Calculated properties

[PET-OMat-S (machine-learned potential)] Sn4PbSi3 (space group #25): ΔH_f = 0.2 eV per atom
[DFT (PBEsol)] Ca4GeBr4 (space group #215): ΔH_f = -1.4 eV per atom
[PET-OMat-S (machine-learned potential)] Cs2HfVBr6 (space group #164): ΔH_f = -1.4 eV per atom
[PBE+D3(BJ)] NbVSe4 (space group #187): ΔH_f = -0.8 eV per atom
[r2SCAN meta-GGA] Zn2NiO3 (space group #164): ΔH_f = -1.4 eV per atom
[DFT-LDA] diopside (CaMgSi2O6) (space group #15): ΔH_f = -3.3 eV per atom; vs lab value: formation enthalpy = -3206.2 kJ/mol (diopside, 298 K)
[DFT (PBEsol)] Sr2HfTiO6 (space group #38): ΔH_f = -3.4 eV per atom
[WC] Hg6S5Se (space group #156): ΔH_f = -0.2 eV per atom